Within PBEsol ΔSCF on r²SCAN+rVV10 geometries, an F atom (in FN; bonded to N) of reacted NF3 (split into FN (on Ru) and 2 × F (on Ru)) on Ru(0001), with a quarter layer of O in hcp hollows (2×2) (coverage 0.99 per nm²) (remark: its lab check passed, but had no case like this; other products may be lower) is found to have a F 1s core-level binding energy relative to E<sub>F</sub> (calibrated against one experimental peak) of 684.27 eV.